## model 3 of the SiO₂/Si(001) interface, Si dangling bond (backed by three Si, a centre of the Pb family) near the interface, 0.9 Å into the Si from interface 1, total charge 0, reaction: Si-H + NH3 → Si-NH2 + H2
RPBE results
remark: one path at one site in one model; not checked against measurements
energy of the initial state relative to the neutral passivated site alone and NH3 in the gas: 0.68 eV
energy of the transition state relative to the neutral passivated site alone and NH3 in the gas: 1.88 eV
energy of the final state relative to the neutral passivated site alone and NH3 in the gas: 0.89 eV